First-principles data

Se + Cs system (two neutral atoms in free space), lowest state found, E(AB) − E(A) − E(B) by scalar-relativistic CCSD(T) (remark: not checked against measurements) -> interaction energy ΔE_int at 0.7 Å 922.6 eV, interaction energy ΔE_int at 0.8 Å 561.3 eV, interaction energy ΔE_int at 0.9 Å 353.1 eV, interaction energy ΔE_int at 1 Å 231.9 eV, interaction energy ΔE_int at 1.1 Å 157.2 eV, interaction energy ΔE_int at 1.2 Å 108.1 eV
the aqueous oxidation of the Si-Si bond of SiH2(OH)-SiF3 (a cluster model of silicon) by H2O2, 3 further explicit waters, etchant at 1 mol/L, multistep oxidation by r2SCAN-D4/SMD//B3LYP-D4 (remark: this method missed its lab check) -> largest free energy barrier at 25 °C measured from the reactants or any preceding minimum 17.3 kJ mol⁻¹, log10 of the Eyring rate constant per bond (s⁻¹) at 25 °C and 1 M etchant 9.8